DFT results

Task: estimate the HSE06 result for O_i near the a-ZrO$_{2}$/a-Al$_{2}$O$_{3}$ interface (5.3 Å into the amorphous ZrO2 from interface 1, bonded to 1 O + 2 Zr at charge +2, bonded to 3 Zr at charge -2) (remark: one site in one model; its depth differs with its charge; this method missed its lab check).
Answer: Fermi-contact term A$_{iso}$ for O-17, atom of highest spin density, q = -1 -86.7 MHz

Task: estimate the HSE06 result for In on Hf's site near the interface of amorphous HfO2 on amorphous InGaZnO4 (2.1 Å into the amorphous HfO2 from interface 1, at a site bonded to 7 O) (remark: one site in one model; this method missed its lab check).
Answer: Fermi-contact term A$_{iso}$ for O-17, atom of highest spin density, q = 0 -67.6 MHz

Task: estimate the HSE06 result for O interstitial in the interfacial region of amorphous Al$_{2}$O$_{3}$ on the ($\bar{2}$01) surface of β-Ga$_{2}$O$_{3}$ (4.2 Å into the β-Ga2O3 from interface 1, bonded to 2 O at charge +2, bonded to 3 Ga at charge -2) (remark: one site in one model; its depth differs with its charge; this method missed its lab check).
Answer: Fermi-contact term A$_{iso}$ for O-17, atom of highest spin density, q = +1 -50.9 MHz

Task: estimate the HSE06 result for interstitial O near the interface of amorphous Al2O3 on amorphous SiO2 (0.5 Å into the amorphous Al2O3 from interface 2, bonded to 1 O + 1 Si at charge +1, bonded to 1 Al + 1 Si at charge -2) (remark: one site in one model; this method missed its lab check).
Answer: Fermi-contact term A$_{iso}$ for O-17, atom of highest spin density, q = +1 -55.4 MHz